Q: What does rev-vdW-DF2 give for an ordered monolayer of the amine C10H6F17N (R-NH2 → RNH2*, R = 1H,1H,2H,2H-perfluorodecyl) on pristine (001) facet of monoclinic-phase HfO2 (1.9 molecules per nm², 1 per cell)?
A: The number of gauche bonds in the tails is 0 per cell, the mean number of bonds to the surface is 1 per molecule and the bond length from the molecule's N to the surface's Hf is 2.36 Å.

Task: estimate the rev-vdW-DF2 result for an ordered monolayer of the amine C10H6F17N (R-NH2 → RNH2*, R = 1H,1H,2H,2H-perfluorodecyl) on bare Mo(110) (3.58 molecules per nm², 1 per cell).
Answer: number of gauche bonds in the tails 0 per cell, mean number of bonds to the surface 1 per molecule and bond length from the molecule's N to the surface's Mo 2.32 Å

Q: What does rev-vdW-DF2 give for an ordered monolayer of the thiol C4H10S (R-SH → RS* + H*, R = butyl, H* on a surface anion) on bare rutile TiO2(110) (2.61 molecules per nm², 1 per cell) (remark: sensitive to the slab's thickness)?
A: The number of gauche bonds in the tails is 0 per cell, the mean number of bonds to the surface is 1 per molecule and the bond length from the molecule's S to the surface's Ti is 2.41 Å.

Task: estimate the rev-vdW-DF2 result for an ordered monolayer of the thiol C18H38S (R-SH → RS* + ½ H2, R = octadecyl) on clean Pt(111) single-crystal surface (4.28 molecules per nm², 2 per cell).
Answer: number of gauche bonds in the tails 0 per cell, mean number of bonds to the surface 2 per molecule and mean bond length from the molecule's S to the surface's Pt 2.32 Å

Q: What does rev-vdW-DF2 give for an ordered monolayer of the carboxylic acid C13H26O2 (R-COOH → RCOO* + ½ H2, R = dodecyl) on clean Co(0001) single-crystal surface (4.76 molecules per nm², 1 per cell)?
A: The number of gauche bonds in the tails is 0 per cell, the mean number of bonds to the surface is 2 per molecule and the mean bond length from the molecule's O to the surface's Co is 1.98 Å.

Task: estimate the rev-vdW-DF2 result for an ordered monolayer of the thiol C11H22S (R-SH → RS* + ½ H2, R = undec-10-enyl) on clean Cu(111) single-crystal surface (5.21 molecules per nm², 2 per cell) (remark: without the metal adatoms that real thiolates bind).
Answer: number of gauche bonds in the tails 0 per cell, mean number of bonds to the surface 3 per molecule and mean bond length from the molecule's S to the surface's Cu 2.40 Å

Task: estimate the rev-vdW-DF2 result for an ordered monolayer of the thiol C6H5F9S (R-SH → RS* + ½ H2, R = 1H,1H,2H,2H-perfluorohexyl) on clean Ag(111) single-crystal surface (2.32 molecules per nm², 1 per cell) (remark: without the metal adatoms that real thiolates bind).
Answer: number of gauche bonds in the tails 0 per cell, mean number of bonds to the surface 2 per molecule and mean bond length from the molecule's S to the surface's Ag 2.53 Å

Q: What does rev-vdW-DF2 give for an ordered monolayer of the phosphonic acid C18H39O3P (R-PO(OH)2 → RPO3* + H2, R = octadecyl) on bare TiN(100) (3.74 molecules per nm², 1 per cell)?
A: The number of gauche bonds in the tails is 0 per cell, the mean number of bonds to the surface is 3 per molecule and the mean bond length from the molecule's O to the surface's Ti is 1.99 Å.

Q: What does rev-vdW-DF2 give for an ordered monolayer of the thiol C8H18S (R-SH → RS* + ½ H2, R = octyl) on bare W(110) (4.72 molecules per nm², 1 per cell)?
A: The number of gauche bonds in the tails is 0 per cell, the mean number of bonds to the surface is 3 per molecule and the mean bond length from the molecule's S to the surface's W is 2.50 Å.

Q: What does rev-vdW-DF2 give for an ordered monolayer of the carboxylic acid C11H5F17O2 (R-COOH → RCOO* + H*, R = 1H,1H,2H,2H-perfluorodecyl, H* on a surface anion) on pristine Cu2O(111) (3.23 molecules per nm², 1 per cell) (remark: a non-stoichiometric surface may be more stable; includes a rearrangement of the surface)?
A: The number of gauche bonds in the tails is 0 per cell, the mean number of bonds to the surface is 1 per molecule and the bond length from the molecule's O to the surface's Cu is 1.86 Å.

Task: estimate the rev-vdW-DF2 result for an ordered monolayer of the amine C18H39N (R-NH2 → RNH2*, R = octadecyl) on pristine (-111) facet of monoclinic-phase ZrO2 (2.25 molecules per nm², 1 per cell).
Answer: number of gauche bonds in the tails 0 per cell, mean number of bonds to the surface 1 per molecule and bond length from the molecule's N to the surface's Zr 2.42 Å

Task: estimate the rev-vdW-DF2 result for an ordered monolayer of the aminosilane C22H49NSi (O-H* + R-SiMe2(NMe2) → O-SiMe2R* + HNMe2, R = octadecyl) on 4H-SiC(0001), with one OH on each top Si atom (3.05 molecules per nm², 1 per cell) (remark: on the hexagonally stacked one of this polytype's two terraces).
Answer: number of gauche bonds in the tails 0 per cell, mean number of bonds to the surface 1 per molecule and bond length from the molecule's Si to the surface's O 1.68 Å